HISS gives an Au interstitial defect in monoclinic hafnium dioxide (total spin moment of 1 μB in the 0 charge state and 0 μB in the -1 charge state) (remark: one charge is never the lowest (negative U); one vibration describes it poorly; such barriers missed their lab check, and real ones can be far lower) a classical barrier to electron trapping by the defect in charge state 0, from configuration-coordinate curves of 0.63 eV and a Marcus barrier for conduction-band electron capture by the 0 charge state of 0.11 eV.